Simulation summary

## Al₂O₅Si (001) surface [Cmcm], 13.6 Å thick
PBE results
EA: 3.07 eV

## GeO₄Si (100) surface [P4̄2₁m], 4.4 Å thick
HSE06@PBE results
EA: 3.62 eV

## zinc-blende aluminum phosphide (110) surface, 5.8 Å thick
r2SCAN results
EA: 5.16 eV

## GaInS₂ [R3m], two-dimensional crystal, 2-layer stack
LDA results
remark: doubtful
EA: 4.27 eV